Simulation summary

At the HSE06 on r2SCAN geometries level, an In atom (bonded to 6 O; 3.78 Å from the defect) at interstitial H (charge -1; as a hydroxyl; nearest metals Zn at 2.4 Å, Zn at 2.5 Å, In at 2.7 Å, In at 2.8 Å and In at 3.0 Å) in amorphous oxide of In and Zn in the atomic ratio 2:1 (remark: such values missed their lab check, which had only other elements; a learned potential made the glass; metals trap two of the electrons, and in HSE06 such forms are almost never as stable as charge +1; includes a lasting rearrangement of the glass) shows a ¹¹⁵In NQCC (C_Q) of -269 MHz.